Simulation summary

DFT (r2SCAN) predicts that Ca4ZnSi7 in P-6m2 (spin-orbit: if heavy) has an Allen-Dynes logarithmic average frequency ω_ln (r2SCAN, any SOC correction included) of 12.5 meV, a clean-limit London penetration depth (r2SCAN, with any spin-orbit correction) of 71 nm, a clean-limit coherence length (r2SCAN, with any SOC correction) of 24 nm, a r2SCAN pairing gap variation over the Fermi surface, with spin-orbit correction if any of 56 % and a r2SCAN λ⟨ω²⟩ with spin-orbit correction where applied of 509 meV².

DFT (r2SCAN) predicts that V3Ti2C5 in No. 166 (spin-orbit: if heavy) has an Allen-Dynes logarithmic average frequency ω_ln (r2SCAN, any SOC correction included) of 32.6 meV, a λ_L (clean limit) of 63 nm, a clean-limit coherence length (r2SCAN, with any SOC correction) of 42 nm, a r2SCAN pairing gap variation over the Fermi surface, with spin-orbit correction if any of 78 % and a r2SCAN λ⟨ω²⟩ with spin-orbit correction where applied of 1229 meV².

DFT (r2SCAN) predicts that rock salt ScS (spin-orbit: if heavy) has an Allen-Dynes logarithmic average frequency ω_ln (r2SCAN, any SOC correction included) of 16.0 meV, a clean-limit London penetration depth (r2SCAN, with any spin-orbit correction) of 40 nm, a clean-limit coherence length (r2SCAN, with any SOC correction) of 62 nm, a r2SCAN pairing gap variation over the Fermi surface, with spin-orbit correction if any of 54 % and a r2SCAN λ⟨ω²⟩ with spin-orbit correction where applied of 327 meV².

DFT (r2SCAN) predicts that YZr2N3 in I4/mmm (spin-orbit: if heavy) has an Allen-Dynes logarithmic average frequency ω_ln (r2SCAN, any SOC correction included) of 26.1 meV, a λ_L (clean limit) of 44 nm, a clean-limit coherence length (r2SCAN, with any SOC correction) of 52 nm, a r2SCAN pairing gap variation over the Fermi surface, with spin-orbit correction if any of 89 % and a r2SCAN λ⟨ω²⟩ with spin-orbit correction where applied of 1026 meV².

DFT (r2SCAN) gives ScNb2MoC3H in No. 160 (spin-orbit: if heavy) an Allen-Dynes logarithmic average frequency ω_ln (r2SCAN, any SOC correction included) of 32.4 meV, a clean-limit London penetration depth (r2SCAN, with any spin-orbit correction) of 85 nm, a clean-limit coherence length (r2SCAN, with any SOC correction) of 45 nm, a r2SCAN pairing gap variation over the Fermi surface, with spin-orbit correction if any of 72 % and a r2SCAN λ⟨ω²⟩ with spin-orbit correction where applied of 1553 meV².

DFT (r2SCAN) gives ordered Ba0.5Ca0.5Al4 in No. 123 (spin-orbit: if heavy) an Allen-Dynes logarithmic average frequency ω_ln (r2SCAN, any SOC correction included) of 15.3 meV, a clean-limit London penetration depth (r2SCAN, with any spin-orbit correction) of 59 nm, a clean-limit coherence length (r2SCAN, with any SOC correction) of 5292 nm and a r2SCAN λ⟨ω²⟩ with spin-orbit correction where applied of 175 meV².

DFT (r2SCAN) gives Mo2TiC2 in No. 166 (spin-orbit: if heavy) an Allen-Dynes logarithmic average frequency ω_ln (r2SCAN, any SOC correction included) of 26.9 meV, a clean-limit London penetration depth (r2SCAN, with any spin-orbit correction) of 44 nm, a clean-limit coherence length (r2SCAN, with any SOC correction) of 29 nm, a r2SCAN pairing gap variation over the Fermi surface, with spin-orbit correction if any of 36 % and a r2SCAN λ⟨ω²⟩ with spin-orbit correction where applied of 1397 meV².

DFT (r2SCAN) gives Rh2B in No. 194 (spin-orbit: if heavy) an Allen-Dynes logarithmic average frequency ω_ln (r2SCAN, any SOC correction included) of 20.2 meV, a clean-limit London penetration depth (r2SCAN, with any spin-orbit correction) of 35 nm, a clean-limit coherence length (r2SCAN, with any SOC correction) of 397 nm, a r2SCAN pairing gap variation over the Fermi surface, with spin-orbit correction if any of 79 % and a r2SCAN λ⟨ω²⟩ with spin-orbit correction where applied of 314 meV².

DFT (r2SCAN) predicts that MoV2Si in No. 131 (spin-orbit: if heavy) has an Allen-Dynes logarithmic average frequency ω_ln (r2SCAN, any SOC correction included) of 27.6 meV, a clean-limit London penetration depth (r2SCAN, with any spin-orbit correction) of 99 nm, a clean-limit coherence length (r2SCAN, with any SOC correction) of 369 nm and a r2SCAN λ⟨ω²⟩ with spin-orbit correction where applied of 358 meV².

DFT (r2SCAN) gives Al5Nb in No. 190 (spin-orbit: if heavy) an Allen-Dynes logarithmic average frequency ω_ln (r2SCAN, any SOC correction included) of 22.1 meV, a clean-limit London penetration depth (r2SCAN, with any spin-orbit correction) of 78 nm, a clean-limit coherence length (r2SCAN, with any SOC correction) of 15 nm, a r2SCAN pairing gap variation over the Fermi surface, with spin-orbit correction if any of 23 %, a r2SCAN λ⟨ω²⟩ with spin-orbit correction where applied of 686 meV² and a clean-limit depairing current density of 113 MA/cm².

DFT (r2SCAN) gives Tc7C in No. 148 (spin-orbit: if heavy) an Allen-Dynes logarithmic average frequency ω_ln (r2SCAN, any SOC correction included) of 16.9 meV, a clean-limit London penetration depth (r2SCAN, with any spin-orbit correction) of 61 nm, a clean-limit coherence length (r2SCAN, with any SOC correction) of 8 nm, a r2SCAN pairing gap variation over the Fermi surface, with spin-orbit correction if any of 16 % and a r2SCAN λ⟨ω²⟩ with spin-orbit correction where applied of 635 meV².

DFT (r2SCAN) predicts that Mo5Si2As in Fmmm (spin-orbit: if heavy) has an Allen-Dynes logarithmic average frequency ω_ln (r2SCAN, any SOC correction included) of 16.0 meV, a clean-limit London penetration depth (r2SCAN, with any spin-orbit correction) of 81 nm, a clean-limit coherence length (r2SCAN, with any SOC correction) of 13 nm, a r2SCAN pairing gap variation over the Fermi surface, with spin-orbit correction if any of 29 % and a r2SCAN λ⟨ω²⟩ with spin-orbit correction where applied of 414 meV².

DFT (r2SCAN) predicts that Ba3SrSi8 in P-3m1 (spin-orbit: if heavy) has an Allen-Dynes logarithmic average frequency ω_ln (r2SCAN, any SOC correction included) of 21.8 meV and a r2SCAN λ⟨ω²⟩ with spin-orbit correction where applied of 218 meV².

DFT (r2SCAN) gives Be6Ni in No. 148 (spin-orbit: if heavy) an Allen-Dynes logarithmic average frequency ω_ln (r2SCAN, any SOC correction included) of 30.1 meV, a clean-limit London penetration depth (r2SCAN, with any spin-orbit correction) of 33 nm, a clean-limit coherence length (r2SCAN, with any SOC correction) of 274 nm, a r2SCAN pairing gap variation over the Fermi surface, with spin-orbit correction if any of 51 % and a r2SCAN λ⟨ω²⟩ with spin-orbit correction where applied of 1104 meV².

DFT (r2SCAN) gives BaZnGa in P6/mmm (spin-orbit: if heavy) an Allen-Dynes logarithmic average frequency ω_ln (r2SCAN, any SOC correction included) of 9.4 meV, a clean-limit London penetration depth (r2SCAN, with any spin-orbit correction) of 62 nm, a clean-limit coherence length (r2SCAN, with any SOC correction) of 452 nm, a r2SCAN pairing gap variation over the Fermi surface, with spin-orbit correction if any of 53 % and a r2SCAN λ⟨ω²⟩ with spin-orbit correction where applied of 76 meV².

DFT (r2SCAN) predicts that Ru3Ti3AsP2 in No. 143 (spin-orbit: if heavy) has an Allen-Dynes logarithmic average frequency ω_ln (r2SCAN, any SOC correction included) of 14.1 meV, a clean-limit London penetration depth (r2SCAN, with any spin-orbit correction) of 157 nm, a clean-limit coherence length (r2SCAN, with any SOC correction) of 2 nm, a r2SCAN pairing gap variation over the Fermi surface, with spin-orbit correction if any of 25 % and a r2SCAN λ⟨ω²⟩ with spin-orbit correction where applied of 665 meV².